Simulation summary

Crystal	System	Functional	Remark	Rate constant at 200 °C expressed as log₁₀(k/s⁻¹)	Rate constant at 300 °C expressed as log₁₀(k/s⁻¹)	Rate constant at 400 °C expressed as log₁₀(k/s⁻¹)
outward hopping of F atoms at the TiSi(210) surface with Si/Ti termination	axes b < c < a, 1.0 F atoms/nm², from its most stable site up to 2.15 Å deep to that on the surface	rev-vdW-DF2 + harmonic transition-state theory	not checked against measurements; a host atom moved far off its site	8.3	9.1	9.6
outward migration of N at the Si-terminated (021) surface of C49-TiSi<sub>2</sub>	axes a < c < b, the most weakly bound atom of an adsorbed layer of 4.9 N atoms/nm² (4 per cell), with the others left on the surface, from its most stable site up to 2.37 Å deep to that on the surface	rev-vdW-DF2 + harmonic transition-state theory	not checked against measurements; the real surface would probably be partly covered by its own adatoms	6.4	7.5	8.3